First-principles data

Formula; Functional; Result
orthorhombic CaBr₂ (110)/orthorhombic LaLuO₃ (111) heterointerface; r2SCAN+rVV10 with HSE06 band edges; "Ev(CaBr₂) - Ev(LaLuO₃) -1.06 eV; Ec(CaBr₂) - Ec(LaLuO₃) -1.73 eV"
cubic KBr (100)/HfO₂ (100) [Pca2₁] heterointerface; r2SCAN+rVV10 with HSE06 band edges; "Ev(KBr) - Ev(HfO₂) 1.03 eV; Ec(KBr) - Ec(HfO₂) 0.503 eV"